DD-RSH-CAM predicts that zinc-site cadmium (Cd<sub>Zn</sub>) (site 2 of 4) in BeZn<sub>7</sub>Te<sub>8</sub> (Amm2) (substituted fraction x = 1/14) has a computed maximum gap around the Fermi energy of 2.678 eV and a computed energy gap between occupied and unoccupied states of 2.678 eV.
r²SCAN predicts that Bi substituting for Ge in GeO2 (Ama2) (1 in 12) has a computed maximum gap around the Fermi energy of 2.421 eV and a computed energy gap between occupied and unoccupied states of 0.914 eV. Experiment gives undoped GeO2 (rutile, P42/mnm) a band gap of 4.68 eV.
DSH gives nitrogen-site silicon (Si<sub>N</sub>) (site 1 of 3) in InGa<sub>3</sub>Al<sub>2</sub>N<sub>6</sub> (C2) (substituted fraction x = 1/18) (remark: doubtful) a computed maximum gap around the Fermi energy of 1.593 eV.
r2SCANh gives aluminum-site tantalum (Ta<sub>Al</sub>) in chalcopyrite silver aluminum telluride (substituted fraction x = 1/8) a computed maximum gap around the Fermi energy of 1.367 eV, a computed energy gap between occupied and unoccupied states of 1.367 eV, a total spin moment m<sub>s</sub> of the cell of 2 μB and a largest atomic spin magnetic moment of 1.329 μB. Experimentally, undoped AgAlTe2 (I-42d) has a band gap of 2.27 eV.
AM05 gives Sn3GeO5 (P21) a computed maximum gap around the Fermi energy of 1.652 eV and a computed energy gap between occupied and unoccupied states of 1.652 eV.
HSE06+D3(BJ) predicts that gallium-site germanium (Ge<sub>Ga</sub>) (site 2 of 2) in InGaSe<sub>2</sub> (Pmm2) (substituted fraction x = 1/8) has a computed maximum gap around the Fermi energy of 0.521 eV and a computed energy gap between occupied and unoccupied states of 0.000 eV.
r²SCAN gives the neutral vanadium self-interstitial in V<sub>2</sub>CrGaO<sub>6</sub> (R3) (40 atoms/cell) a computed maximum gap around the Fermi energy of 0.358 eV and a computed energy gap between occupied and unoccupied states of 0.069 eV.
PBE0 predicts that a neutral Zn-on-Mg antisite (site 1 of 2) in Mg2SnZnO4 (Pm) (32-atom cell) has a computed maximum gap around the Fermi energy of 2.748 eV and a computed energy gap between occupied and unoccupied states of 2.748 eV.